DFT results

Calculations on a Ga atom (bonded to 5 O; 3.13 Å from the defect) at an O vacancy holding one H (charge -1; as H on metal; the missing O was bonded to 3 Ga; nearest metals Ga at 1.6 Å, Ga at 1.8 Å, Ga at 2.1 Å, Ga at 3.4 Å and Ga at 3.4 Å) in amorphous Ga-Zn oxide (Ga:Zn = 5:1) with r2SCAN meta-GGA (remark: not checked against measurements; a learned potential made the glass; metals trap two of the electrons, and in HSE06 such forms are almost never as stable as charge +1; without the cell's charged background, about 0.2 eV higher per unit of positive charge; with the core hole its sign may differ) yield an initial-state chemical shift of the Ga 1s binding energy from its mean in the defect-free film of -0.04 eV and an initial-state ΔBE(Ga 1s) vs. the same atom without the defect of -0.21 eV. With transition-state theory on r²SCAN+rVV10, we obtain for the reaction O-SiH2I* + H2O → O-SiH2(OH)* + HI (co-reactant's ligand exchange; following O-H* + SiH2I2 → O-SiH2I* + HI; the grafted Si is bonded to one O of the surface) on amorphous InGaZnO4 with 6.9 OH per nm² (1.16 nm² cell) (remark: this method missed its lab check on barriers; a higher saddle may lie on the way; a lower path may exist; one patch of a glass that a learned potential made; the products lie above the transition state) a log10(k/s⁻¹) from an intermediate at 400 °C of 6.4.